According to PET-MAD, the (110) surface plane of half-Heusler LiInGe has an adsorption energy of whole H2O by a learned potential, which relaxed the structures of -0.80 eV.